| Compound | Symmetry | Theory | Result |
|---|---|---|---|
| Au1 Bi1 Ca2 | P4/mmm, #123 | r2SCAN+rVV10 | resistivity times mean free path along worst axis 67.4 ×10⁻¹⁶ Ω m² |
| Ga1 Ni1 Rh1 Ti1 | I$\bar{4}$m2, #119 | DFT-r2SCAN | resistivity times mean free path along worst axis 59.8 ×10⁻¹⁶ Ω m² |
| Li1 Pa1 Se4 Ti1 | Imma, #74 | r2SCAN+rVV10 | resistivity times mean free path along worst axis 188 ×10⁻¹⁶ Ω m²; spin polarisation of current 100 % |
| In3 Zr7 | C2/m, #12 | DFT-r2SCAN | resistivity times mean free path along worst axis 23.5 ×10⁻¹⁶ Ω m² |
| Al11 Ca1 Ru1 | C2/m, #12 | DFT-r2SCAN | resistivity times mean free path along worst axis 19.4 ×10⁻¹⁶ Ω m² |
| Ag8 In1 Mg2 | Imm2, #44 | DFT-r2SCAN | resistivity times mean free path along worst axis 12.5 ×10⁻¹⁶ Ω m² |
| Cr1 Zn11 Zr1 | C2/m, #12 | DFT-r2SCAN | resistivity times mean free path along worst axis 33.7 ×10⁻¹⁶ Ω m² |
| Au1 Ca1 In2 Pt1 | P4/nmm, #129 | DFT-r2SCAN | resistivity times mean free path along worst axis 25.1 ×10⁻¹⁶ Ω m² |
| Ga4 Pd2 Y1 | Pnma, #62 | DFT-r2SCAN | resistivity times mean free path along worst axis 40.1 ×10⁻¹⁶ Ω m² |
| Co8 W1 | I4/mmm, #139 | DFT-r2SCAN | resistivity times mean free path along worst axis 11.4 ×10⁻¹⁶ Ω m²; spin polarisation of current -15 % |
| Bi2 Ru1 Zr6 | P$\bar{6}$2m, #189 | DFT-r2SCAN | resistivity times mean free path along worst axis 39.3 ×10⁻¹⁶ Ω m² |
| Ca5 Cu2 Ga1 | I4/mcm, #140 | DFT-r2SCAN | resistivity times mean free path along worst axis 31.7 ×10⁻¹⁶ Ω m² |
| Ga1 Hf3 | Cmcm, #63 | DFT-r2SCAN | resistivity times mean free path along worst axis 22.6 ×10⁻¹⁶ Ω m² |
| Cu7 Pd3 | C2/m, #12 | DFT-r2SCAN | resistivity times mean free path along worst axis 12.0 ×10⁻¹⁶ Ω m² |
| Al1 In1 Sc1 Y1 | P4mm, #99 | DFT-r2SCAN | resistivity times mean free path along worst axis 26.8 ×10⁻¹⁶ Ω m² |
| Ba1 Pd1 Sn1 | P2$_{1}$/c, #14 | DFT-r2SCAN | resistivity times mean free path along worst axis 78.1 ×10⁻¹⁶ Ω m² |